Calculated properties

We ran AM05 on hexagonal hafnium diboride and found that its ρ_0 × λ (∥ c) is 23.43 10⁻¹⁶ Ω m². When Ag1 Ti1 (space group P4/nmm) (with the lattice vectors of TiCd) is calculated with DFT (PBEsol), the ρ_0 × λ (∥ c) is 14.60 10⁻¹⁶ Ω m². When D022 tantalum trialuminide (at p = 4 GPa) is calculated with DFT (PBEsol), the ρ_0 × λ (∥ c) is 41.58 10⁻¹⁶ Ω m². When N2 Ru1 Zr1 (space group P-6m2) is calculated with DFT (PBE), the ρ_0 × λ (∥ c) is 31.67 10⁻¹⁶ Ω m². When C1 N2 Ti3 (space group P-3m1) is calculated with DFT (PBE), the ρ_0 × λ (∥ c) is 7.502 10⁻¹⁶ Ω m². We ran DFT (PBEsol) on TiCd (space group P4/nmm) and found that its ρ_0 × λ (∥ c) is 19.74 10⁻¹⁶ Ω m². We ran DFT (PBEsol) on Ni2 Si2 Y1 (space group I4/mmm) and found that its ρ_0 × λ (∥ c) is 7.549 10⁻¹⁶ Ω m². When Hf1 N3 Ti2 (space group I4/mmm) is calculated with DFT (PBE), the ρ_0 × λ (∥ c) is 22.54 10⁻¹⁶ Ω m².